First-principles data

Formula  Symmetry  Method  N(EF) including spin-orbit coupling [per eV per atom]  Cohesive energy with SOC [eV atom⁻¹]
CaPt4Zn4  P42/nmc, no. 137  DFT (r2SCAN)  0.38  3.77